1. α-cristobalite SiO₂(101) surface with a single-silanol density of 4.9 nm⁻², reaction O-HfCl3* + MeOH → O-HfCl2(OMe)* + HCl (co-reactant's ligand exchange; following O-H* + HfCl4 → O-HfCl3* + HCl; the grafted Hf is bonded to one O and one OH of the surface), 1.63 nm² cell: r2SCAN+rVV10 TS distance between the H and Cl atoms that become bonded 1.59 angstrom, TS distance between the Hf and O atoms that become bonded 2.04 angstrom, TS bond length of the O–H bond that is cleaved 1.15 angstrom, TS bond length of the Hf–Cl bond that is cleaved 3.67 angstrom, lower bound on the TS imaginary frequency 80 cm⁻¹